DFT results

TASK run on Pd5Pt2Fe7 in P4/mmm, #123, at the lattice parameters of Fe7Pt2Ni5 finished: mean density of states in a window of roughly ±0.4 eV centred on E_F = 0.486 states/eV per atom, spin polarization around the Fermi energy = -54.33 %, maximum local spin moment = 3.133 Bohr magnetons
r2SCAN run on Fe6Co2MnNi in I4mm, I4mm order with 71% unlike pairs (remark: doubtful: the cell isn't fully relaxed) finished: mean density of states in a window of roughly ±0.4 eV centred on E_F = 0.665 states/eV per atom, spin polarization around the Fermi energy = -45.66 %, maximum local spin moment = 3.152 Bohr magnetons, relative energy taking the P4mm atomic ordering with 0% unlike-species pairs as zero = 28.67 meV per atom
r2SCAN run on Cu2Zr8AsP in P4/m, #83, at 10 gigapascals finished: mean density of states in a window of roughly ±0.4 eV centred on E_F = 0.763 states/eV per atom
r2SCAN run on InSr8N4 in R-3m, #166 finished: mean density of states in a window of roughly ±0.4 eV centred on E_F = 0.408 states/eV per atom